First-principles data

zinc-blende SiC, (B_C + P_Si) complex, 3C polytype, charge +1, spin 1/2, about Cs symmetry, nucleus: Si with 3 C at 1.87 to 1.90 Å and 1 B at 2.01 Å, 2.01 Å from the atom with the most spin, mean of 2 alike
functional: r2SCAN on HSE06 geometries
remark: probably depends on the cell's size; the isotropic part lacks core polarization
²⁹Si a_iso: -4.18 MHz
²⁹Si anisotropic hyperfine parameter b (with A∥ = a + 2b): -11.9 MHz

diamond cubic Si (space group Fd-3m, no. 227), (In_Si + Se_Si) complex, charge 0, spin 1/2, about C3v symmetry, nucleus: Si with 4 Si at 2.36 Å, 3.71 Å from the atom with the most spin, mean of 6 alike
functional: PBEsol on HSE06 geometries
remark: probably depends on the cell's size; the isotropic part lacks core polarization
²⁹Si a_iso: -14.2 MHz
²⁹Si anisotropic hyperfine parameter b (with A∥ = a + 2b): -0.69 MHz

diamond-cubic Ge (space group Fd-3m), S on Ge's site next to Si on Ge's site, at the measured lattice, charge +1, spin 1/2, about Cs symmetry, nucleus: Si with 1 S at 2.26 Å and 3 Ge at 2.39 to 2.43 Å, part of the defect, 4.2 Å from the atom with the most spin
functional: HSE06
remark: the isotropic part lacks core polarization
²⁹Si a_iso: -0.05 MHz
²⁹Si anisotropic hyperfine parameter b (with A∥ = a + 2b): -1.08 MHz

zinc-blende SiGe (space group F-43m), interstitial W, an ordered alloy, charge +1, spin 1/2, about C3v symmetry, nucleus: Si with 4 Ge at 2.40 to 2.51 Å and 1 W at 2.44 Å, 2.44 Å from the atom with the most spin, mean of 3 alike
functional: DD-PBE0 on HSE06 geometries
remark: sensitive to the k-mesh; the isotropic part lacks core polarization
²⁹Si a_iso: 2.15 MHz
²⁹Si anisotropic hyperfine parameter b (with A∥ = a + 2b): -1.35 MHz

hafnon (HfSiO4), (F_O + Va_Hf) complex, charge 0, spin 1/2, about C1 symmetry, nucleus: Si with 4 O at 1.60 to 1.69 Å, 1.69 Å from the atom with the most spin
functional: PBEsol on HSE06 geometries
remark: this charge is never the stable one; the isotropic part lacks core polarization
²⁹Si a_iso: 28.3 MHz
²⁹Si anisotropic hyperfine parameter b (with A∥ = a + 2b): -0.68 MHz

β-Si3N4, Hg_Si defect, charge 0, spin 1, about Cs symmetry, nucleus: Si with 4 N at 1.72 to 1.73 Å, 1.73 Å from the atom with the most spin
functional: HSE06
remark: the isotropic part lacks core polarization
²⁹Si a_iso: 13.6 MHz
²⁹Si anisotropic hyperfine parameter b (with A∥ = a + 2b): -0.23 MHz

HfZrO4 (space group Pc, no. 7), (Si_Hf + Si_Hf) complex, polar orthorhombic phase, Hf and Zr in alternate (001) planes, charge +1, spin 1/2, about C1 symmetry, nucleus: Si with 4 O at 1.64 to 1.67 Å, part of the defect, 2.88 Å from the atom with the most spin
functional: DD-PBE0 on HSE06 geometries
remark: a lower, rearranged state exists; the isotropic part lacks core polarization
²⁹Si a_iso: 2.59 MHz
²⁹Si anisotropic hyperfine parameter b (with A∥ = a + 2b): -0.36 MHz